Computed values

## clean Co(0001), surface Co atom (bonded to 9 Co, and to C and O of the adsorbate; level with the adsorbate-free surface's top heavy atom; one of 3 alike) beside the adsorbed product of the step CCTBA → CO* + C11H10Co2O5* (CCTBA dissociates at its Co-C bond), adsorption density 1.19 nm⁻²
r2SCAN on r2SCAN+rVV10 geometries results
remark: the product may have lower forms
Q_Bader of Co (ground state): 0.18 e
Bader atomic charge q(Co) in the core-hole final state, hole charge counted: 0.05 e
local spin magnetic moment on Co in the ground state: 1.81 μB
on-site spin magnetic moment μ_s of Co (XPS final state, with core hole): 0.50 μB